Simulation summary

| Crystal | Symmetry | Theory | Result |
|---|---|---|---|
| intermetallic Mg$_2$Ag$_3$Au$_3$ | Immm, orthorhombic | r2SCAN | nearest-neighbour Mg–Au distance 2.77 angstrom; minimum Ag–Ag interatomic distance 2.83 angstrom; nearest-neighbour Ag–Au distance 2.83 angstrom |
| lanthanum gold arsenide LaAuAs$_2$ | Pnma, orthorhombic | r2SCAN | minimum As–As interatomic distance 2.59 angstrom; nearest-neighbour Au–As distance 2.70 angstrom; nearest-neighbour La–As distance 3.07 angstrom |
| C13H11N3O5 | P21 | r2SCAN+rVV10 | nearest-neighbour H–O distance 0.98 angstrom; nearest-neighbour H–N distance 1.02 angstrom; nearest-neighbour C–H distance 1.08 angstrom; nearest-neighbour C–O distance 1.23 angstrom; nearest-neighbour O–N distance 1.23 angstrom; nearest-neighbour C–N distance 1.31 angstrom |
| intermetallic AgZn$_2$Al$_3$ | Cmc2$_1$, orthorhombic | r2SCAN | nearest-neighbour Zn–Al distance 2.54 angstrom; nearest-neighbour Ag–Zn distance 2.64 angstrom |
| KCmW$_2$O$_8$ | C2/c, monoclinic | r2SCAN | nearest-neighbour W–O distance 1.78 angstrom; d$_{NN}$(Cm–O) 2.35 angstrom; nearest-neighbour K–O distance 2.84 angstrom |
| intermetallic Ba$_2$Zn$_3$In$_2$ | C2/m, monoclinic | r2SCAN | minimum Zn–Zn interatomic distance 2.48 angstrom; nearest-neighbour Zn–In distance 2.81 angstrom; nearest-neighbour Ba–Zn distance 3.53 angstrom |
| Cr2MoV | F-43m | r2SCAN | nearest-neighbour Mo–Cr distance 2.60 angstrom; nearest-neighbour V–Cr distance 2.60 angstrom; nearest-neighbour V–Mo distance 2.60 angstrom |
| indium titanium chloride In$_5$Ti$_2$Cl$_{12}$ | C2/m, monoclinic | r2SCAN+U+rVV10 | nearest-neighbour Ti–Cl distance 2.33 angstrom; nearest-neighbour In–Cl distance 2.72 angstrom |
| Fr2Rb3H5 | C2/m | r2SCAN+rVV10 | nearest-neighbour Rb–H distance 2.73 angstrom; nearest-neighbour Fr–H distance 3.20 angstrom |
| silver cadmium chloride Ag$_5$CdCl$_{12}$ | P$\bar{1}$, triclinic | r2SCAN+rVV10 | nearest-neighbour Ag–Cl distance 2.45 angstrom; nearest-neighbour Cd–Cl distance 2.57 angstrom |
| intermetallic VWAl | P3m1, trigonal | r2SCAN | nearest-neighbour V–W distance 2.61 angstrom; nearest-neighbour V–Al distance 2.68 angstrom |
| intermetallic SrAgAl | P2$_1$/c, monoclinic | r2SCAN | nearest-neighbour Ag–Al distance 2.60 angstrom; nearest-neighbour Sr–Ag distance 3.15 angstrom |